First-principles data

Calculations on HfTiOS (P-3m1) with DFT-r2SCAN yield an electronic density of states near the Fermi level (within about 0.2 eV) of 0.558 states/eV per atom.